Calculated properties

Within HSE06 hybrid DFT, Ga2SbS4 (I4/m) is found to have a lowest optical phonon at the zone centre (negative if imaginary) of -42.68 cm⁻¹.

La4Cu3Ge (Pmm2) (+1.6% biaxial strain in the (001) plane) was studied in PET-MAD-S 1.6 (machine-learned potential), where its lowest optical phonon at the zone centre (negative if imaginary) equals 42.40 cm⁻¹.

Ag2CdSe4 (I41/a) (at 4 GPa) was studied in r2SCAN meta-GGA (remark: doubtful: the cell's symmetry or starting geometry may have kept it from a lower structure), where its lowest optical phonon at the zone centre (negative if imaginary) equals 43.60 cm⁻¹.

Within r2SCAN meta-GGA, TaPd2Ni (P4/mmm) (-1.2% biaxial strain in the (001) plane) is found to have a lowest optical phonon at the zone centre (negative if imaginary) of 109.7 cm⁻¹.

Fr2CuCl5 (P4/mmm) was studied in HSE06 hybrid DFT, where its lowest optical phonon at the zone centre (negative if imaginary) equals 34.86 cm⁻¹.

HgZn3S3Te (R3m) (+1.6% uniaxial strain along [1-100]) was studied in Stillinger-Weber (force field), where its lowest optical phonon at the zone centre (negative if imaginary) equals 41.33 cm⁻¹.

Within HSE06 hybrid DFT, La2YO3 (P-3m1) (+1.2% biaxial strain in the (0001) plane) is found to have a lowest optical phonon at the zone centre (negative if imaginary) of 106.7 cm⁻¹.

Within HSE06+D3, PbBrI (R-3m) (+2% biaxial strain in the (0001) plane) is found to have a lowest optical phonon at the zone centre (negative if imaginary) of 11.20 cm⁻¹.